crystal	symmetry	system	functional	remark	log10 of the equilibrium concentration of dissolved Br in atoms per host atom at 100 °C	log10 of the equilibrium concentration of dissolved Br in atoms per host atom at 400 °C	log10 of the equilibrium concentration of dissolved Br in atoms per host atom at 800 °C
tungsten mononitride	Pm$\bar{3}$m	interstitial bromine atom (Br$_{\mathrm{i}}$), kick-out configuration with Br on the N site, in equilibrium with 1 bar HBr and 1 bar H$_{2}$, provided no compound precipitates	r2SCAN	not checked against measurements; the lowest interstitial has a host atom off its site, which may take a high barrier to reach; in the undisturbed crystal it would dissolve less, bind to vacancies much more strongly and perhaps move faster; the small cell strains the interstitial, raising its energy	-83.7	-48.4	-31.9
Pd	Fm-3m	interstitial Br, under 1 bar each of HBr and H2, if no compound forms	RPBE on rescaled r2SCAN geometries	not checked against measurements; run without spin, though r2SCAN would give the crystal moments; the small cell strains the interstitial, raising its energy	-66.7	-39.5	-26.7
tungsten carbide	P$\bar{6}$m2	interstitial bromine atom (Br$_{\mathrm{i}}$), kick-out configuration with Br on the C site, in equilibrium with 1 bar HBr and 1 bar H$_{2}$, provided no compound precipitates	PBEsol on rescaled r2SCAN geometries	not checked against measurements; the small cell strains the interstitial, raising its energy	-152.1	-86.7	-56.3
nickel monosilicide	Pnma	interstitial bromine atom (Br$_{\mathrm{i}}$), Br kicks out one Si and occupies its site, Br$_{2}$ partial pressure of 1 bar, neglecting compound formation	RPBE on rescaled r2SCAN geometries	not checked against measurements; the small cell strains the interstitial, raising its energy	-76.4	-44.5	-29.6